ωB97M(2) with measured sublimation enthalpies predicts that the reaction 1/2 [RuCl4]2(g) + 2 [AlH(CH3)2]2(g) → Ru(s) + 4 Al(CH3)2Cl(g) + 2 H2(g) (remark: the same calculation in ωB97M-V missed its lab check) has a reaction enthalpy at 298 K of -5.72 eV. ωB97M(2) with measured sublimation enthalpies predicts that the reaction Rh(acac)3(g) + 1/2 (CH3)3CNH2(g) → Rh(s) + 3 Hacac(g) + 1/2 CH3CCH(g) + 1/2 HCN(g) (Hacac: acetylacetone (enol), acac: acetylacetonate) (remark: the same calculation in ωB97M-V missed its lab check) has a reaction enthalpy at 298 K of 1.72 eV. ωB97M-V with measured sublimation enthalpies predicts that the reaction Ir(CH2CHCH2)3(g) + 21/2 H2(g) → Ir(s) + 9 CH4(g) (remark: this method missed its lab check) has a reaction enthalpy at 298 K of -9.95 eV. ωB97M(2) with measured sublimation enthalpies gives the reaction MoCp(CO)2(NO)(g) → Mo(s) + 1/2 C2H4(g) + C2H2(g) + HCN(g) + 3 CO(g) (remark: the same calculation in ωB97M-V missed its lab check) a reaction enthalpy at 298 K of 3.27 eV. ωB97M-V with measured sublimation enthalpies and rev-vdW-DF2's formation energy of the solid predicts that the reaction 5 MoCl4(g) + 16 SiHCl3(g) → Mo5Si3(s) + 13 SiCl4(g) + 16 HCl(g) (remark: this method missed its lab check) has a reaction enthalpy at 298 K of -9.06 eV. ωB97M(2) with measured sublimation enthalpies and rev-vdW-DF2's formation energy of the solid gives the reaction Mo((CH3)3CN)2(N(CH3)2)2(g) + 2 SiHCl3(g) + 3 H2(g) → MoSi2(s) + 2 CH3C(CH2)CH3(g) + 2 CH3NCH2(g) + 6 HCl(g) + 2 NH3(g) (remark: the same calculation in ωB97M-V missed its lab check) a reaction enthalpy at 298 K of 4.56 eV. ωB97M-V with measured sublimation enthalpies and rev-vdW-DF2's formation energy of the solid gives RuH₂(PF₃)₄(g) + 6 Al(C₂H₅)₃(g) → RuAl₆(s) + 4 PF₃(g) + 18 C₂H₄(g) + 10 H₂(g) (remark: this method missed its lab check) a reaction enthalpy at 298 K of 14.99 eV.